Simulation summary

Crystal, Symmetry, System, Functional, Remark, Net spin moment (charge -1) [μB]
α-quartz SiO2, P3221, Mg on Si's site next to interstitial F, HSE06, Mg_Si–F_i(-1) can rearrange into a lower defect; Mg_Si–F_i can rearrange into a lower defect, 0